First-principles data

rVV10 predicts that C$_2$H$_8$FN$_4$O$_4$P (Cc, #9) (at 1.5 GPa) (remark: doubtful: the cell isn't fully relaxed) has a frequency of the lowest Γ-point optical mode (negative values denote imaginary frequencies) of 33.61 cm^-1. PET-OMat-S (machine-learned potential) gives CsRbCa2Sb2 (P4mm) a frequency of the lowest Γ-point optical mode (negative values denote imaginary frequencies) of 44.10 cm^-1. PET-OMat-S (machine-learned potential) gives O$_6$Sb$_2$Sn (C2/c, #15) a frequency of the lowest Γ-point optical mode (negative values denote imaginary frequencies) of 59.74 cm^-1. DFT-PBEsol predicts that Al$_5$Cd (Pmma, #51) has a frequency of the lowest Γ-point optical mode (negative values denote imaginary frequencies) of 34.12 cm^-1. DFT-PBEsol predicts that C$_2$Ca (I4/mmm, #139) (+3% biaxial strain in the (001) plane) has a frequency of the lowest Γ-point optical mode (negative values denote imaginary frequencies) of 185.2 cm^-1, an orientationally averaged electronic relative permittivity ε$_r$,∞ of 4.025, a long-wavelength refractive index n$_∞$ averaged over polarisation directions of 2.006 and an optical birefringence (extraordinary minus ordinary) of 0.281. When unstrained C2Ca (I4/mmm) is measured, the size of the birefringence is 0.05 (at 589 nm). When unstrained C2Ca (tetragonal, I4/mmm) is measured, the refractive index is 1.75 (at 589 nm, 298 K). PET-OMAD-S (machine-learned potential) predicts that Al$_4$AsIn$_3$P$_6$ (R3m, #160) has a frequency of the lowest Γ-point optical mode (negative values denote imaginary frequencies) of 31.41 cm^-1. optPBE-vdW gives ordered In$_{0.5}$Ga$_{0.5}$Se (P4/mmm, #123) a frequency of the lowest Γ-point optical mode (negative values denote imaginary frequencies) of 46.29 cm^-1. SevenNet-l3i5 (machine-learned potential) predicts that Mn$_5$Pt (Pmmm, #47) has a frequency of the lowest Γ-point optical mode (negative values denote imaginary frequencies) of 36.46 cm^-1. DFT-PBEsol gives AlCrO$_6$Y$_2$ (P4/mmm, #123) (remark: not the ground state) a frequency of the lowest Γ-point optical mode (negative values denote imaginary frequencies) of -268.9 cm^-1. PET-MAD-S 1.6 (machine-learned potential) gives In4Sb (P-3m1) a frequency of the lowest Γ-point optical mode (negative values denote imaginary frequencies) of -26.45 cm^-1. MACE-MPA-0 (machine-learned potential) predicts that CuLuO$_2$ (R$\bar{3}$m, #166) has a frequency of the lowest Γ-point optical mode (negative values denote imaginary frequencies) of 105.2 cm^-1. MACE-MPA-0 (machine-learned potential) predicts that Fe$_5$GeNb$_4$ (P4/mmm, #123) has a frequency of the lowest Γ-point optical mode (negative values denote imaginary frequencies) of 62.71 cm^-1. SevenNet-0 (machine-learned potential) gives ScCuF6 (R-3m) a frequency of the lowest Γ-point optical mode (negative values denote imaginary frequencies) of -213.4 cm^-1. MACE-MPA-0 (machine-learned potential) gives AuIr$_4$Sn$_5$ (P4/mmm, #123) a frequency of the lowest Γ-point optical mode (negative values denote imaginary frequencies) of -32.64 cm^-1. DFT-PBEsol gives Ag$_2$PtSc (P4/mmm, #123) a frequency of the lowest Γ-point optical mode (negative values denote imaginary frequencies) of 88.07 cm^-1. DFT-HSE06 gives Ag$_2$BiIn$_3$ (Fmm2, #42) a frequency of the lowest Γ-point optical mode (negative values denote imaginary frequencies) of 43.94 cm^-1. DFT-PBEsol predicts that Lu$_6$Se$_5$ (C2/m, #12) has a frequency of the lowest Γ-point optical mode (negative values denote imaginary frequencies) of 40.03 cm^-1. PET-OMat-S+D3(BJ) (machine-learned potential) gives Rb4CsI5 (Immm) a frequency of the lowest Γ-point optical mode (negative values denote imaginary frequencies) of 18.98 cm^-1. HISS gives Cl$_6$CsV (C2/m, #12) a frequency of the lowest Γ-point optical mode (negative values denote imaginary frequencies) of 26.69 cm^-1. r2SCAN+D3(BJ) predicts that C$_7$H$_8$O$_2$Te (P$\bar{1}$, #2) has a frequency of the lowest Γ-point optical mode (negative values denote imaginary frequencies) of 30.25 cm^-1. DFT-PBEsol predicts that Al$_2$O$_7$Si$_2$ (P2$_1$/c, #14) has a frequency of the lowest Γ-point optical mode (negative values denote imaginary frequencies) of 128.9 cm^-1. HSEsol predicts that HfMn$_2$P$_2$ (I4/mmm, #139) has a frequency of the lowest Γ-point optical mode (negative values denote imaginary frequencies) of 124.8 cm^-1. PET-OMat-S (machine-learned potential) gives Al$_4$CuRh$_2$ (I4/mmm, #139) a frequency of the lowest Γ-point optical mode (negative values denote imaginary frequencies) of 97.75 cm^-1. PET-OMat-S (machine-learned potential) predicts that Mo$_3$Rh (Pm$\bar{3}$n, #223) has a frequency of the lowest Γ-point optical mode (negative values denote imaginary frequencies) of 113.1 cm^-1.